## amorphous SiO2 with 4.1 OH per nm², MoCl5 adsorbed on a full inhibitor layer of pinacolborane (bound by HBpin + H* → BC6H12O2* + H2; 2.8 per nm²), less one molecule per cell,, 1.45 nm² cell, gas at 10 Pa
transition-state theory on r²SCAN+rVV10 results
remark: not checked against measurements; one patch of a glass that a learned potential made; the slab has a lower form; with estimated vibrations
log10(equilibrium coverage) of the molecularly adsorbed species at 400 °C, as a fraction of sites and with reactions neglected: -8.0